Computed values

Formula	Symmetry	Case	observed	Theory	Result
PdPo7O16	P1	-	-	r2SCAN	density 8.93 g/cm³; energy relative to the most stable decomposition products 36 meV per atom; atomisation energy per atom 3.67 eV per atom
CsAl(CN2)2	Fdd2	no spin	-	r2SCAN	density 2.43 g/cm³; atomisation energy per atom 5.46 eV per atom
Ca2Pt3O8	R-3m	-	-	r2SCAN	density 7.67 g/cm³; energy relative to the most stable decomposition products -19 meV per atom; atomisation energy per atom 4.92 eV per atom
Sr2HgGe	Fm-3m	-	-	r2SCAN	density 6.26 g/cm³; energy relative to the most stable decomposition products 3 meV per atom; atomisation energy per atom 2.63 eV per atom
Pt2HgCd	I4/mmm	-	-	r2SCAN	density 16.88 g/cm³; energy relative to the most stable decomposition products 45 meV per atom; atomisation energy per atom 3.43 eV per atom; density of states at the Fermi level 0.25 per eV per atom
PdU2S4	Fdd2	-	-	r2SCAN	density 7.82 g/cm³; energy relative to the most stable decomposition products -23 meV per atom; atomisation energy per atom 5.43 eV per atom
cuprite (red copper oxide)	-	-	density = 6 g/cm³ (cubic, 298 K)	r2SCAN+U	density 6.12 g/cm³; energy relative to the most stable decomposition products -25 meV per atom
Hf2ZnN	P6_3/mmc	-	-	r2SCAN	density 11.69 g/cm³; energy relative to the most stable decomposition products 94 meV per atom; atomisation energy per atom 5.84 eV per atom; density of states at the Fermi level 0.37 per eV per atom
OsRh3Be16Al4	P3m1	-	-	r2SCAN	density 5.49 g/cm³; energy relative to the most stable decomposition products -6 meV per atom; atomisation energy per atom 4.69 eV per atom; density of states at the Fermi level 0.12 per eV per atom
La4In2O9	P2_1/c	-	-	r2SCAN	density 5.84 g/cm³; energy relative to the most stable decomposition products 84 meV per atom; atomisation energy per atom 6.08 eV per atom
monoclinic molybdenum(IV) oxide	-	-	density = 6.46 g/cm³ (tugarinovite), cohesive energy = 6.03 eV per atom (heats of formation)	r2SCAN	density 6.42 g/cm³; atomisation energy per atom 5.68 eV per atom; density of states at the Fermi level 0.114 per eV per atom
triclinic tungstia	-	-	density = 7.16 g/cm³ (triclinic)	r2SCAN+U	density 7.22 g/cm³; energy relative to the most stable decomposition products -57 meV per atom